Computed values

H_i in a-In-Ga-Zn-O (In:Ga:Zn = 1:3:6), mean of O bonded to 1 Ga and 2 Zn by DFT-r2SCAN (remark: a learned potential made the glass; not checked against measurements) => energy relative to the average O site (charge +1) -0.18 eV
NaCl-type tin monophosphide, at the r2SCAN equilibrium geometry by r2SCAN + spin-orbit coupling => product ρλ of resistivity and mean free path (constant mean free path) 9.18 ×10⁻¹⁶ Ω m²
amorphous Si3N4 with 4.3 NH2 and 4.3 NH per nm², reaction N-H* + Ru(EtCp)2 → N-Ru(EtCp)* + EtCpH (Ru(EtCp)2 = bis(ethylcyclopentadienyl)ruthenium) at a full inhibitor layer of dichlorodimethylsilane (bound by SiMe2Cl2 + H* → SiC2H6Cl* + HCl; 2.6 per nm²), less one molecule per cell,, 1.16 nm² cell, gas at 10 Pa by transition-state theory on optB88-vdW//r2SCAN+rVV10 (remark: not checked against measurements; its edge-sharing tetrahedra may be unusually reactive; one patch of a glass that a learned potential made; the slab has a lower form; with estimated vibrations) => log10 of the net rate per site in s⁻¹, ignoring competing reactions (150 °C) -19.0, log10 of the net rate per site in s⁻¹, ignoring competing reactions (250 °C) -15.7, log10 of the net rate per site in s⁻¹, ignoring competing reactions (350 °C) -13.4
hydrogen-passivated silicon (001) 2×1 surface having SB steps with rebonded edge atoms, reaction SiCl4(g) + H* → SiCl3* + HCl(g) (exchange with a surface group; the two bonds swap partners) at a surface Si atom that is rebonded to a step, 4.73 nm² simulation cell by ωB97M-V//r2SCAN+rVV10 (remark: not checked against measurements; a lower path may exist) => activation barrier (from the adsorbed state) 2.22 eV, transition-state energy (relative to the separated reactants) 1.75 eV, reverse barrier (from the adsorbed products) 1.71 eV, overall barrier (largest rise from any state to a later one, desorption included) 2.22 eV